Q: What does r2SCAN+D3(BJ) give for C₇H₅Cl₂NO₂ in P1̄?
A: The calculated direct band gap is 2.947 eV.

Task: estimate the r²SCAN result for ordered In₀.₂₅Al₀.₇₅As₀.₅Sb₀.₅ in P3m1.
Answer: calculated direct band gap 0.169 eV

Q: What does evGW0@r2SCAN give for InAlAs2 in P3m1 (-1% biaxial strain in the (11-20) plane)?
A: The calculated direct band gap is 1.638 eV.

Task: estimate the M05-2X result for diantimony tritelluride in P3̄m1 (uniaxial strain ε = +2% along [11̄00]) (remark: doubtful).
Answer: calculated direct band gap 2.491 eV

Task: estimate the GW (G0W0@HSE06) result for CsFGeO₃Pb in P6̄m2.
Answer: calculated direct band gap 5.211 eV

Q: What does HSE06+D3 give for alpha-CF4 in C2/c (at 2 GPa)?
A: The calculated direct band gap is 12.36 eV.

Q: What does HSE12s give for SrCaSe4 in P4/nbm (on the lattice of SrCaTe4)?
A: The calculated direct band gap is 2.180 eV and the 50th-percentile optical transition energy is 5.706 eV.

Q: What does HSE06 give for sphalerite-type cadmium(II) selenide (uniaxial strain ε = +0.75% along [111])?
A: The calculated direct band gap is 1.469 eV, the m_h* (harmonic average over directions) is 0.263 m₀, the strain energy E_s is -0.274 meV atom⁻¹ and the applied uniaxial stress (σ > 0 for tension) is 0.437 GPa.
Experiment gives unstrained CdSe (P63mc) a hole mass of 0.6 m_e. Experiment gives unstrained CdSe (zincblende, F-43m) a band gap of 1.7 eV (300 K).